AgAuIn2Sn (Amm2) | PET-OMAD-S (machine-learned potential) (remark: doubtful: the cell and its end members may not have kept one structure) | mixing energy relative to AuIn2Sn2 and AuIn2Ag2 in the Fmm2 structure 26.89 meV/atom